First-principles data

When amorphous Si53Al40Zr7 oxide is calculated with r2SCAN+rVV10 (remark: a learned potential made the glass; this method failed its lab check; its conductivities tend to be low), the Allen-Feldman thermal conductivity (100 K) is 0.429 W/(m K), the Allen-Feldman thermal conductivity (150 K) is 0.620 W/(m K), the Allen-Feldman thermal conductivity (200 K) is 0.755 W/(m K), the Allen-Feldman thermal conductivity (250 K) is 0.854 W/(m K), the Allen-Feldman thermal conductivity (400 K) is 1.02 W/(m K) and the Allen-Feldman thermal conductivity (500 K) is 1.08 W/(m K).
We ran r2SCAN+rVV10 on non-crystalline In0.4Ga0.33Zn0.27O1.365 (remark: a learned potential made the glass; this method failed its lab check; its conductivities tend to be low) and found that its Allen-Feldman thermal conductivity (600 K) is 0.859 W/(m K).
When non-crystalline Ge23Se77 is calculated with r2SCAN with HSE06's shift (remark: a learned potential made the glass; this method failed a lab check: Tauc gap, between like materials), the computed Tauc gap is 1.749 eV.
We ran r2SCAN+rVV10 on non-crystalline Ge0.5Zn0.4Al0.1O1.55 (remark: a learned potential made the glass; this method failed its lab check; its conductivities tend to be low) and found that its Allen-Feldman thermal conductivity at 300 K is 0.740 W/(m K) and its thermal diffusivity at 300 K is 0.302 mm²/s.